[ωB97X-D3(BJ)] gaseous WH3, name: tungsten trihydride: harmonic wavenumber (mode 1 of 6 in ascending order) = 418 cm-1, harmonic wavenumber (mode 2 of 6 in ascending order) = 697 cm-1, harmonic wavenumber (mode 3 of 6 in ascending order) = 698 cm-1, harmonic wavenumber (mode 4 of 6 in ascending order) = 1963 cm-1, harmonic wavenumber (mode 5 of 6 in ascending order) = 1963 cm-1, harmonic wavenumber (mode 6 of 6 in ascending order) = 1995 cm-1
[transition-state theory on rev-vdW-DF2//r2SCAN+rVV10] bare Ru(0001), reaction Ru(EtCp)(dmpd) → C14H19Ru* + H* (by C-H scission; Ru(EtCp)(dmpd) = (2,4-dimethylpentadienyl)(ethylcyclopentadienyl)ruthenium) at a full inhibitor layer of acetylacetone (enol) (bound by Hacac → C5H7O2* + ½ H2; 2.5 per nm²), less one molecule per cell,, 1.57 nm² cell, gas at 10 Pa (remark: not checked against measurements; assumes that the H is carried off; with estimated vibrations): log10 of the net rate per site in s⁻¹, ignoring competing reactions (150 °C) = 3.3, log10 of the net rate per site in s⁻¹, ignoring competing reactions (250 °C) = 2.5, log10 of the net rate per site in s⁻¹, ignoring competing reactions (350 °C) = 2.0
[r2SCAN] Hf0.5Zr0.5O2, tetragonal, S.G. P42/nmc, 18.8% of cation sites occupied by Ce, fully relaxed Hf13Zr13Ce6O64 supercell, one special quasi-random structure (remark: not checked against measurements; the tetragonal cell is distorted, and is tetragonal only on average): mean optical permittivity = 5.33
[DD-PBE0 on HSE06 geometries] 4H-SiC (P63mc), Co on Si's site, 4H polytype, charge 0, spin 1/2, on the hexagonal site of Si, about Cs symmetry, nucleus: Si with 4 C at 1.88 to 1.89 Å, 3.12 Å from the atom with the most spin, mean of 3 alike (remark: may be spin-contaminated; the isotropic part lacks core polarization): isotropic ²⁹Si hyperfine coupling a = -21.0 MHz, axial ²⁹Si hyperfine coupling b (A∥ = a + 2b) = -1.70 MHz
[B3LYP-D4/C-PCM] fourth intermediate in the aqueous cleavage of the V-O bond of VO(OH)2-OVO(OH)2 (a cluster model of V2O5) by H2O2 (keeping its O-O bond), 3 further explicit waters, etchant at 1 mol/L, a path on which the metal first binds the new group; at this point: with the bond whole and a new group other than water on the metal: V-O distance (bond to the leaving group) = 1.939 Å
[optB88-vdW//rev-vdW-DF2] atomic N adsorbed on Cu(111) (remark: the same calculation in rev-vdW-DF2 missed its lab check): formation energy (against NH3(g) and H2(g)) = 2.09 eV
[r2SCAN] one added water molecule (whole or as two hydroxyls) in amorphous In-Zn oxide (In:Zn = 5:1), at a site beside a void where it rests at charge 0 as two hydroxyls, with O bonded to In at 2.14 Å, In at 2.16 Å, and O bonded to In at 2.29 Å, In at 2.29 Å, In at 2.34 Å, Fermi level at the conduction band minimum, against water vapour (remark: a learned potential made the glass; not checked against measurements, and a related check on crystals missed; without dispersion; one site in one model; includes a lasting rearrangement of the glass): formation energy (charge 0) = -1.19 eV
[optB88-vdW//rev-vdW-DF2] reaction Ir(MeCp)(cod)* + O* → Ir(cod)* + cyclo[C(CH3)(O)CHCHCHCH]* on Ir(211) precovered with 7.7 O per nm², 1.82 nm² cell, cod: 1,5-cyclooctadiene (remark: the same calculation in rev-vdW-DF2 missed its lab check on clean surfaces' barriers; an adsorbed state may be short-lived; the path may rise further; the barrier may be too low, as DFT didn't follow the whole path; only an estimate, as no saddle converged): activation barrier from the separately adsorbed reactants = 2.36 eV
[HSE06 on r2SCAN geometries] a-InZnO (In:Zn = 2:1), In atom (bonded to 5 O at 2.05 to 2.28 Å), sample 1, generated by quenching, no defect introduced (remark: such values missed their lab check, which had only other elements; a learned potential made the glass): quadrupole coupling C_Q of ¹¹⁵In = -238 MHz
[rev-vdW-DF2] C2H2/HfSi(210) adsorption system (Si-terminated surface, crystal axes chosen so that b < c < a) (remark: this method missed its lab check): adsorption energy (negative if bound) = -2.41 eV, formation energy (against CH4(g) and H2(g)) = 2.09 eV
[r2SCAN] wurtzite GaN (P63mc), Y on Ga's site, neutral: displacement of Y from the lattice site = 0.05 Å
[ωB97M-V//ωB97X-D3(BJ)] the gas-phase dissociative electron attachment e⁻ + Al(NH2) → Al⁻ + NH2 (remark: not checked against measurements): thermochemical threshold energy at 0 K = 4.12 eV
[r2SCAN+rVV10//rev-vdW-DF2] reaction chain-C6* → 2 CCC* on Si-terminated tetragonal WSi2(112), chain-C6: a chain of bare carbon atoms (remark: the same calculation in rev-vdW-DF2 missed its lab check): activation barrier from the adsorbed reactant = 2.71 eV
[B2GP-PLYP-D3(BJ)//ωB97X-D3(BJ)] gas-phase dissociation C6H5F → Ph + F, parent molecule: fluorobenzene (remark: not checked against measurements): bond dissociation energy at 0 K = 5.41 eV
[r2SCAN+rVV10 on r2SCAN geometries] Si(111), with one H on each top Si atom, then modified (added H: 5.2 per nm²), recoil ejection of SiH3 from the surface, center-of-mass impulse on SiH3 along the outward normal, with its Si atom 0.55 Å below the highest atom and 1 Si-Si bond to the substrate, cell area 1.15 nm², T = 0 K (remark: the same calculation in r2SCAN missed its lab check on differences between elements' cohesive energies): frozen-atom removal energy (to take neutral SiH3 far away with every atom frozen) = 3.08 eV
[r2SCAN] amorphous In-Zn oxide (In:Zn = 1:5), Zn atom (neighbours O at 1.90, 1.95 and 2.09 Å; nearest metal Zn at 2.66 Å; 1.29 Å from the defect) with the most spin in its sphere at an O vacancy (charge +1; the missing O was bonded to 1 In and 3 Zn; nearest metals Zn at 1.3 Å, Zn at 1.7 Å, Zn at 2.3 Å, In at 2.6 Å and Zn at 3.3 Å) (remark: not checked against measurements; a learned potential made the glass; it may ionize in a larger cell; the isotropic part lacks core polarization; this form is never the stable one in HSE06): isotropic ⁶⁷Zn hyperfine coupling = 257 MHz, principal ⁶⁷Zn hyperfine value (smallest in size) = 246 MHz, principal ⁶⁷Zn hyperfine value (middle in size) = 250 MHz, principal ⁶⁷Zn hyperfine value (largest in size) = 275 MHz